a Zn adatom on Ta(110) was studied in r²SCAN+rVV10, where its shortest interatomic distance to Ta at the top of the lowest hopping barrier equals 2.63 angstrom, its perpendicular height at the transition state for the most favourable hop, referenced to the clean surface's highest atom equals 2.13 angstrom, its net Bader charge at the saddle point of the lowest-energy hopping path equals -0.17 e and its magnitude of the adatom's Hirshfeld spin moment at the transition state of the lowest-barrier hop equals 0.00 μB.